Calculated properties

With WC, we obtain for LiCaAs (space group P6_3/mmc) a cell volume per atom of 20.4 Å³/atom. Calculations on MnRe3Ga4Si4 (space group I4mm) with r2SCAN+rVV10 (remark: doubtful: it includes the strain energy of another functional's geometry) yield a formation energy from the elements of -0.30 eV/atom. Calculations on Sr2TeI2 (space group P-3m1) with optB88-vdW yield a minimum optical phonon frequency ω_min at the Γ point (imaginary modes negative) of 47.28 cm^-1. Calculations on ZrTaHf2 (space group Fm-3m) with SCAN+rVV10 yield a formation energy from the elements of 0.17 eV/atom. Calculations on InAl2P3 (space group I-4m2) (at 4 GPa) with HSE06 yield a calculated minimum vertical band gap of 2.481 eV. With r2SCAN, we obtain for Al3As2P (space group Imm2) a directionally averaged hole effective mass (harmonic mean) of 0.299 mₑ. With PBEsol, we obtain for MgCa2F6 (space group P-31m) (under uniaxial strain of -3% in the [0001] direction) a minimum optical phonon frequency ω_min at the Γ point (imaginary modes negative) of -74.81 cm^-1, an ε∞ (isotropic average) of 2.198, a directionally averaged long-wavelength refractive index of 1.483 and a double refraction (ne − no) of -0.049. With rVV10, we obtain for Ga2S5 (space group C2/m) an electron band mass of 0.29 mₑ. Calculations on CuInSn (space group F-43m) with PET-OMat-S (machine-learned potential) yield a minimum optical phonon frequency ω_min at the Γ point (imaginary modes negative) of 112.9 cm^-1. Calculations on InAl4Sb2P3 (space group Cm) with SevenNet-l3i5 (machine-learned potential) yield a bulk modulus B0 of 61 GPa. Calculations on Ba2SrMg (space group F-43m) with HISS+SOC (remark: doubtful) yield a density of states within about 0.2 eV of the Fermi energy of 0.793 states/eV per atom and an average band velocity magnitude at EF of 2.926 10⁵ m/s. Calculations on TiNbGa2As2 (space group P4mm) (on the lattice of TiNbSi2As2) with PBEsol yield a density of states within about 0.2 eV of the Fermi energy of 0.446 states/eV per atom.